{"formula": "ordered Ga0.75Al0.25Te0.125Se0.875", "sg": "P3m1", "xc": "r2SCAN+D3(BJ)", "effective mass of electrons [m0]": 0.46}
{"formula": "ordered Mg0.5Zn0.5Te", "sg": "Cm", "xc": "mBJ", "effective mass of electrons [m0]": 0.22}
{"formula": "Nb2O5 (niobium oxide)", "sg": "P2_1/m", "case": "ε_[100] = +1.2%, uniaxial", "xc": "PBE+D3(BJ)", "remark": "doubtful", "effective mass of electrons [m0]": 1.00, "experiment": "Nb2O5 (α): electron mass 4 m_e (oxygen-deficient, n-type, Seebeck effect)"}
{"formula": "ScGa4AlN6 (scandium gallium aluminum nitride)", "sg": "Cm", "xc": "PBEsol", "effective mass of electrons [m0]": 0.26}
{"formula": "CdI2-type MgI2", "sg": "P-3m1", "case": "-2% biaxial strain in the (0001) plane", "xc": "LDA", "effective mass of electrons [m0]": 0.41}
{"formula": "ZrCl4", "sg": "P2/c", "xc": "LDA", "remark": "doubtful", "effective mass of electrons [m0]": 3.10}
{"formula": "B2NP", "sg": "P-6m2", "xc": "LDA", "effective mass of electrons [m0]": 0.27}
{"formula": "K2PtC2", "sg": "P-3m1", "xc": "r2SCAN", "effective mass of electrons [m0]": 0.27}
{"formula": "ordered PbS0.375Se0.625", "sg": "Pm", "xc": "mBJ", "remark": "doubtful", "effective mass of electrons [m0]": 0.21}
{"formula": "Sn3S2Se4", "sg": "R3", "xc": "LDA (VWN)", "effective mass of electrons [m0]": 0.28}
{"formula": "RbAgCl2 (rubidium silver chloride)", "sg": "P-3m1", "xc": "r2SCAN", "effective mass of electrons [m0]": 0.38}
{"formula": "Ga4Te2SeS", "sg": "P3m1", "xc": "LDA", "remark": "doubtful: the gap is so narrow that the bands may be inverted", "effective mass of electrons [m0]": 0.12}
{"formula": "ordered PbZr0.5Ti0.5O3", "sg": "P4/mmm", "xc": "LDA", "effective mass of electrons [m0]": 0.74}
{"formula": "ordered Ge0.5Si0.5O2", "sg": "P2_1", "case": "ε = +1.6% along [001], all other strain components zero", "xc": "mBJ", "effective mass of electrons [m0]": 0.74}
{"formula": "enargite-type Cu3PS4", "xc": "PBEsol", "remark": "doubtful", "effective mass of electrons [m0]": 0.60}
{"formula": "Pb2ZrGeO6", "sg": "I4mm", "case": "Amm2 configuration, 100% heteroatomic pairs", "xc": "vdW-DF-cx", "effective mass of electrons [m0]": 0.28}